{"compound": "(101)-oriented alpha-cristobalite SiO2 with 4.9 Q3 Si-OH surface sites per nm²", "system": "band of the bend of OH bonded to Al and Si (one mode per cell) at the reacting site after the step Al-O-H* + HfCl4 → Al-O-HfCl3* + HCl (earlier: AlMe3 monomer binds at O-H and loses Me as CH4, then H2O replaces the grafted group's Me with OH, releasing CH4 (twice)), 1.6 nm² surface cell", "method": "r²SCAN+rVV10", "remark": "not checked against measurements; the product may have lower forms", "infrared intensity (per cell, field normal to the surface) [km/mol]": 100}
{"compound": "H-passivated Si(110) surface with one H bonded to each top-layer Si", "system": "band of the symmetric Mo-O stretch of O bonded to Mo (one mode per cell) at the reacting site after the step Si-H* + MoO2Cl2 → Si-MoO2Cl* + HCl, 1.3 nm² surface cell", "method": "PBEsol", "remark": "not checked against measurements; another conformer than in r2SCAN+rVV10; a dipole slope is far from the other methods'; the product may have lower forms", "infrared intensity (per cell, field normal to the surface) [km/mol]": 14}